| compound | symmetry | system | functional | result |
|---|---|---|---|---|
| diamond cubic Si | Fd3̄m, No. 227 | Pt at an interstitial site, electrically neutral | r²SCAN | Pt–Si distance to the 6 nearest Si neighbors 2.40 Å |
| 3C-SiC | F-43m | Pt on C's site, neutral | r²SCAN | Pt–Si distance to the 3 nearest Si neighbors 2.25 Å; Pt–Si stretching force constant for the 3 nearest Si neighbors 13.5 eV/Å²; separation between platinum and its 4th closest neighboring silicon atom 2.30 Å; k_stretch(Pt–Si) for the 4th nearest Si 12.1 eV/Å² |